Formula, Space group, Case, Method, Remark, Result
Ba2CaReO6, P-1, "(211) surface, ending in O over O and Ba2CaReO2", r²SCAN, -, moment within spheres of topmost atoms (Re) 0.24 μB
intermetallic HoFe4Al8, I4/mmm, "(110) slab, terminated by a half layer of Fe, with 2 Al beneath", r²SCAN, 4f moments left out, moment within spheres of topmost atoms (Fe) 2.75 μB
Sc4C (scandium carbide), P-3m1, "(10-11) slab, Sc-terminated, with Sc and C beneath", r²SCAN, -, moment within spheres of topmost atoms (Sc) 0.02 μB
NiInGaF6 (nickel indium gallium fluoride), P312, "(0001) slab, terminated by a half layer of In, with 3 F beneath", r2SCAN+U, -, moment within spheres of topmost atoms (Ni) 1.75 μB
GaCr(BO3)2, R-3, "(01-12) slab, terminated by a half layer of B2O2, with 2 O beneath", r2SCAN+U, -, moment within spheres of topmost atoms (Cr) 2.38 μB
CaBiRuO6 (calcium bismuth ruthenium oxide), P-31c, "(2-1-12) slab, O-terminated, with a half layer of CaO2 and O beneath", r²SCAN, -, moment within spheres of topmost atoms (Ru) 0.33 μB
Mn, I-43m, "(100) slab, terminated by 2 Mn, with 2 Mn and 4 Mn beneath", r²SCAN, -, moment within spheres of topmost atoms (Mn) 4.10 μB
Sr4Ru3O10, Cmce, "(001) surface, ending in 3 O over Sr4Ru3O4", r²SCAN, -, moment within spheres of topmost atoms (Ru) 1.08 μB
ZnRuO4 (zinc ruthenium oxide), P2/c, "(110) slab, O-terminated, with O beneath", r²SCAN, -, moment within spheres of topmost atoms (Ru) 0.28 μB
CrTi2S6 (chromium titanium sulfide), C2/m, "(20-1) slab, terminated by 3 S, with CrTi2 beneath", r2SCAN+rVV10, -, moment within spheres of topmost atoms (Cr) 2.44 μB
CoPt3O6 (cobalt platinum oxide), Cmmm, "(021) slab, terminated by 2 O, with O beneath", r2SCAN+U, -, moment within spheres of topmost atoms (Co) 2.62 μB
Fe5Pt, Cmmm, "(110) surface, ending in half a plane of Fe over Fe and Fe", r²SCAN, -, moment within spheres of topmost atoms (Fe) 3.08 μB; moment within spheres of topmost atoms (Pt) 0.50 μB